Ag₅Pd₃ in I4/mmm by PET-OMat-S (machine-learned potential) => Hill shear modulus 35.32 GPa, Hill Young's modulus EH 95.99 GPa, C11 164.6 GPa, C12 69.94 GPa, C13 104.0 GPa, C33 136.4 GPa
NiPdSi₂ in P2₁ by PET-OMat-S (machine-learned potential) => Hill shear modulus 22.69 GPa, Hill Young's modulus EH 64.95 GPa, polycrystalline Poisson's ratio ν (Hill average) 0.431, isotropic aggregate VP 5.151 km s⁻¹, transverse acoustic velocity vT in polycrystalline form 1.793 km s⁻¹, Debye temperature (elastic) 258.0 K
InGa₂PAs₂ in Imm2 by GFN1-xTB (tight binding) => Hill shear modulus 29.08 GPa, Hill Young's modulus EH 75.88 GPa, polycrystalline Poisson's ratio ν (Hill average) 0.304, Vickers hardness (empirical model) 4.392 GPa, isotropic aggregate VP 4.540 km s⁻¹, transverse acoustic velocity vT in polycrystalline form 2.408 km s⁻¹
ScCu₂GaO₄ in P-3m1 by SevenNet-l3i5 (machine-learned potential) => Hill shear modulus 47.21 GPa, Hill Young's modulus EH 127.8 GPa, C11 191.4 GPa, C12 82.43 GPa, C13 106.7 GPa, C33 432.1 GPa
Cd₂Zn₂SSe₃ in Pm by SevenNet-l3i5 (machine-learned potential) => Hill shear modulus 16.58 GPa, Hill Young's modulus EH 44.91 GPa, polycrystalline Poisson's ratio ν (Hill average) 0.354, isotropic aggregate VP 3.830 km s⁻¹, transverse acoustic velocity vT in polycrystalline form 1.819 km s⁻¹, Debye temperature (elastic) 206.0 K
GaCu₂InO₄ in P-3m1 by MACE-MPA-0 (machine-learned potential) => Hill shear modulus 43.81 GPa, Hill Young's modulus EH 118.1 GPa, C11 176.9 GPa, C12 83.61 GPa, C13 87.25 GPa, C33 336.9 GPa
In₃PAs₂ in I-4m2 by GGA-PBE => Hill shear modulus 26.77 GPa, Hill Young's modulus EH 68.50 GPa, C11 93.15 GPa, C12 22.58 GPa, C13 39.86 GPa, C33 74.74 GPa
GeSb2S4 in R3m by rVV10 => Hill shear modulus 23.14 GPa, Hill Young's modulus EH 58.11 GPa, C11 91.20 GPa, C12 31.15 GPa, C13 24.10 GPa
LuAl₃O₆ in R3 by GGA-PBE => Hill shear modulus 100.3 GPa, Hill Young's modulus EH 255.4 GPa, C11 366.6 GPa, C12 158.1 GPa, C13 91.35 GPa, C33 299.7 GPa
BBiO₄ in I-4 by PET-OMat-S (machine-learned potential) => Hill shear modulus 15.64 GPa, Hill Young's modulus EH 39.16 GPa, C11 59.24 GPa, C12 1.29 GPa, C13 21.03 GPa, C33 32.80 GPa
ScIn₃O₆ in R3 by GGA-PBE => Hill shear modulus 62.05 GPa, Hill Young's modulus EH 163.8 GPa, C11 262.3 GPa, C12 134.0 GPa, C13 98.74 GPa
CSi₃ in P-4m2 by GFN1-xTB (tight binding) => Hill shear modulus 67.34 GPa, Hill Young's modulus EH 172.1 GPa, C11 221.6 GPa, C12 73.58 GPa, C13 94.72 GPa, C33 192.5 GPa
CoPtCu₂Al₈ in C222 by MACE-MPA-0 (machine-learned potential) => Hill shear modulus 46.17 GPa, Hill Young's modulus EH 124.0 GPa
LiInO₂ in R-3m by GGA-PBEsol => Hill shear modulus 48.19 GPa, Hill Young's modulus EH 124.9 GPa, highest Γ-point phonon frequency of the simulation cell 502.2 cm-1, polycrystalline Poisson's ratio ν (Hill average) 0.296, isotropic aggregate VP 5.326 km s⁻¹, transverse acoustic velocity vT in polycrystalline form 2.866 km s⁻¹
Ru₂PtPd₂Ni₃ in Pmm2 by PET-OMat-S (machine-learned potential) => Hill shear modulus 83.14 GPa, Hill Young's modulus EH 219.9 GPa, polycrystalline Poisson's ratio ν (Hill average) 0.322, isotropic aggregate VP 5.093 km s⁻¹, transverse acoustic velocity vT in polycrystalline form 2.608 km s⁻¹, Debye temperature (elastic) 366.6 K
Cd₂SSe in P4/mmm by GGA-PBE => Hill shear modulus 30.67 GPa, Hill Young's modulus EH 79.64 GPa, C11 105.0 GPa, C12 48.54 GPa, C13 43.72 GPa, C33 110.2 GPa
CdI2 in P42/nmc by r²SCAN+D3(BJ) => Hill shear modulus 5.62 GPa, Hill Young's modulus EH 14.74 GPa, C11 31.48 GPa, C12 3.38 GPa, C13 9.33 GPa [observed: CdI2 (CdI2 type, P-3m1): shear modulus 8.51 GPa (298 K, Hill average of single-crystal elastic constants, Brillouin scattering)]
Ga₄TeSeS₂ in P3m1 by PET-OMAD-S+D3(BJ) (machine-learned potential) => Hill shear modulus 16.55 GPa, Hill Young's modulus EH 43.10 GPa, C11 88.94 GPa, C12 33.10 GPa, C13 14.71 GPa, C33 47.03 GPa
cubic antiperovskite Ca₃GeO by GGA-PBEsol => Hill shear modulus 51.55 GPa, Hill Young's modulus EH 121.5 GPa, C11 130.1 GPa, C12 29.46 GPa, C44 52.39 GPa
AlN in P63/mmc, started as NiAs type by PW91 => Hill shear modulus 176.3 GPa, Hill Young's modulus EH 425.5 GPa, E − EZB 320.6 meV/atom, polycrystalline Poisson's ratio ν (Hill average) 0.207, isotropic aggregate VP 10.98 km s⁻¹ [observed: AlN (P63mc): shear modulus 131 GPa, Young's modulus 345 GPa (298 K); AlN (hexagonal, P63mc): Poisson's ratio 0.25 (ceramic); AlN (wurtzite, P63mc): longitudinal speed of sound 11354 m/s]
Sn₅Ge₃Si₂ in Cm by GFN1-xTB (tight binding) => Hill shear modulus 23.92 GPa, Hill Young's modulus EH 64.18 GPa
Sn2Si3Ge5 in I-4m2 by GFN1-xTB (tight binding) => Hill shear modulus 30.48 GPa, Hill Young's modulus EH 79.93 GPa, C11 116.9 GPa, C12 39.84 GPa, C13 55.61 GPa, C33 99.46 GPa
In6ScBN8 in P-42m by MACE-MPA-0 (machine-learned potential) => Hill shear modulus 48.66 GPa, Hill Young's modulus EH 128.6 GPa, C11 158.9 GPa, C12 96.27 GPa, C13 100.3 GPa, C33 170.2 GPa
FeMoPBi in Pm by PET-OMat-S (machine-learned potential) => Hill shear modulus 37.55 GPa, Hill Young's modulus EH 99.93 GPa
HfSSe in P3m1 by DFT-LDA => Hill shear modulus 30.81 GPa, Hill Young's modulus EH 74.91 GPa, C11 142.3 GPa, C12 28.53 GPa, C13 11.37 GPa
B₂NP in P3m1 by r²SCAN => Hill shear modulus 196.9 GPa, Hill Young's modulus EH 457.7 GPa, C11 472.2 GPa, C12 102.1 GPa, C13 54.45 GPa
NbFeSb half-Heusler by GGA-PBEsol => Hill shear modulus 87.32 GPa, Hill Young's modulus EH 226.2 GPa, C11 342.0 GPa, C12 105.4 GPa, C44 71.13 GPa
CdMnO₂ in C2/m by GGA-PBE => Hill shear modulus 40.88 GPa, Hill Young's modulus EH 111.5 GPa, largest on-site spin moment 4.360 Bohr magnetons, polycrystalline Poisson's ratio ν (Hill average) 0.363, isotropic aggregate VP 5.333 km s⁻¹, transverse acoustic velocity vT in polycrystalline form 2.470 km s⁻¹
rocksalt VC by GGA-PBEsol (remark: doubtful) => Hill shear modulus 224.9 GPa, Hill Young's modulus EH 549.5 GPa, C11 701.8 GPa, polycrystalline Poisson's ratio ν (Hill average) 0.222, isotropic aggregate VP 10.25 km s⁻¹, transverse acoustic velocity vT in polycrystalline form 6.132 km s⁻¹ [observed: shear modulus 163 GPa (polycrystal, 298 K), Young's modulus 430 GPa (cubic), Poisson's ratio 0.22 (cubic)]
InN in P63/mmc by GGA-PBE => Hill shear modulus 32.45 GPa, Hill Young's modulus EH 90.77 GPa, energy relative to wurtzite 384.5 meV/atom, polycrystalline Poisson's ratio ν (Hill average) 0.399
Ge₅HfN₈ in F-43m by SevenNet-0 (machine-learned potential) => Hill shear modulus 79.98 GPa, Hill Young's modulus EH 214.7 GPa, C11 294.3 GPa, C12 193.2 GPa, C44 108.7 GPa
WMo in Cmme by MACE-MPA-0 (machine-learned potential) => Hill shear modulus 135.8 GPa, Hill Young's modulus EH 359.8 GPa, polycrystalline Poisson's ratio ν (Hill average) 0.324, isotropic aggregate VP 5.971 km s⁻¹, transverse acoustic velocity vT in polycrystalline form 3.045 km s⁻¹, Debye temperature (elastic) 404.3 K